Simulation summary

We ran HISS on F on N's site with added H near the interface of SiO2 on the polar faces of GaN (3.2 Å deep in GaN, interface 1, Ga-face (0001) GaN/SiO2) (remark: one site in one model; not checked against measurements) and found that its binding energy (positive if bound) relative to a free H atom (Fermi level at mid-gap of GaN) is 1.65 eV and its binding energy (positive if bound) relative to a free H atom (Fermi level at the CBM of GaN) is 1.50 eV.
When V_O + H near the Al2O3/GaN(0001) interface (2.7 Å from the Ga-face GaN (0001) interface (interface 1) into the amorphous Al2O3) is calculated with HSE (remark: one site in one model; a nearby site is lower; a lower state of another sort isn't counted; not checked against measurements), the binding energy (positive if bound) relative to a free H atom (charge 0 before and after) is 1.70 eV.
We ran HISS on W_Ga+H near the a-SiO2/a-InGaZnO4 interface (model 2) (1.8 Å from interface 1 on the amorphous InGaZnO4 side) (remark: one site in one model; includes a wider rearrangement of the stack; an unsure charge correction; the passivant doesn't stay bonded at the defect; not checked against measurements) and found that its binding energy (positive if bound) relative to a free H atom (charge +3 before and after) is 1.79 eV, its binding energy (positive if bound) relative to a free H atom (Fermi level at the VBM of amorphous InGaZnO4) is 5.66 eV, its binding energy (positive if bound) relative to a free H atom (Fermi level at mid-gap of amorphous InGaZnO4) is 3.88 eV and its binding energy (positive if bound) relative to a free H atom (Fermi level at the CBM of amorphous InGaZnO4) is 2.75 eV.
We ran HSE on C replacing O, plus added H, near the interface of an amorphous HfO2 layer on amorphous InGaZnO4 (3.7 Å from interface 2 on the amorphous InGaZnO4 side) (remark: one site in one model; includes a wider rearrangement of the stack; an unsure charge correction; the passivant doesn't stay bonded at the defect; its depth differs with its charge; not checked against measurements) and found that its binding energy (positive if bound) relative to a free H atom (charge +5 before and after) is 4.20 eV, its binding energy (positive if bound) relative to a free H atom (Fermi level at the VBM of amorphous InGaZnO4) is 4.98 eV, its binding energy (positive if bound) relative to a free H atom (Fermi level at mid-gap of amorphous InGaZnO4) is 3.67 eV and its binding energy (positive if bound) relative to a free H atom (Fermi level at the CBM of amorphous InGaZnO4) is 2.58 eV.
When B on Si's site with added H near the interface of pseudomorphic Si0.75Ge0.25 on Si(001) (Si0.75Ge0.25 side of interface 1, d = 3.4 Å) is calculated with HISS (remark: one site in one model; not checked against measurements), the binding energy (positive if bound) relative to a free H atom (Fermi level at the VBM of Si0.75Ge0.25) is 2.28 eV, the binding energy (positive if bound) relative to a free H atom (Fermi level at mid-gap of Si0.75Ge0.25) is 1.70 eV and the binding energy (positive if bound) relative to a free H atom (Fermi level at the CBM of Si0.75Ge0.25) is 1.11 eV.
When B occupying a lattice site of Si with additional H near the interface between a film of HfO2 and its Si(001) substrate (3.1 Å below the upper HfO2/Si(001) interface (interface 1), in the Si) is calculated with HISS (remark: one site in one model; the passivant doesn't stay bonded at the defect; its depth differs with its charge; not checked against measurements), the binding energy (positive if bound) relative to a free H atom (charge 0 before and after) is 2.80 eV, the binding energy (positive if bound) relative to a free H atom (Fermi level at the VBM of Si) is 2.80 eV, the binding energy (positive if bound) relative to a free H atom (Fermi level at mid-gap of Si) is 2.25 eV and the binding energy (positive if bound) relative to a free H atom (Fermi level at the CBM of Si) is 1.55 eV.
We ran r²SCAN on a Si DB (N_3 back-bonds) with added H near the Si3N4/GaN(1-100) interface (5.0 Å from interface 2 on the amorphous Si3N4 side) (remark: one site in one model; a lower structure may be missing; a form with H as a separate proton is probably lower; not checked against measurements) and found that its binding energy (positive if bound) relative to a free H atom (charge 0 before and after) is 3.77 eV, its binding energy (positive if bound) relative to a free H atom (Fermi level at the VBM of GaN) is 0.89 eV and its binding energy (positive if bound) relative to a free H atom (Fermi level at mid-gap of GaN) is 2.07 eV.
When N on Si's site with added H near the interface of nitrided SiO2 on Si(001) (z = 7.6 Å into Si, with z = 0 at interface 1) is calculated with r²SCAN (remark: one site in one model; not checked against measurements), the binding energy (positive if bound) relative to a free H atom (charge +1 before and after) is 2.30 eV.